Calculated properties

crystal; space group; system; theory; remark; maximum zone-center phonon frequency (no LO-TO splitting) [cm^-1]
In2B3P4As; R3m, #160; -; PBEsol; without LO-TO splitting; 795
Ta2WO8; Cm; +2.25% biaxial strain in the (001) plane; HSE06; without LO-TO splitting; 929